First-principles data

- Ni2SeTe (space group P-6m2): SevenNet-0 (machine-learned potential) volume 17.1 Å³/atom
- ZnSe (space group P6$_{4}$22, hexagonal): DFT (PBE) lowest optical phonon at the zone centre (negative if imaginary) 54.59 cm⁻¹
- LuAgOSe (space group I41md): MACE-MPA-0+D3(BJ) (machine-learned potential) lowest optical phonon at the zone centre (negative if imaginary) -152.8 cm⁻¹
- wurtzite InAs, constrained to the InP lattice: DFT (PBE) elastic constant C44 18.90 GPa, Poisson's ratio (Hill average) 0.367, longitudinal speed of sound in a polycrystal 4.331 km/s, transverse speed of sound in a polycrystal 1.985 km/s, elastic Debye temperature 223.5 K; vs expt.: unstrained InAs (F-43m): Poisson's ratio 0.3, longitudinal speed of sound 4.2 km/s, transverse speed of sound 2.35 km/s; unstrained InAs (zincblende, F-43m): Debye temperature 251 K (calorimetric, low-temperature limit)